{"compound": "triclinic Na6MnF12", "space_group": "P-1", "method": "r2SCAN+U", "energy of the other spin channel's band edge above the conduction band minimum [eV]": 2.59}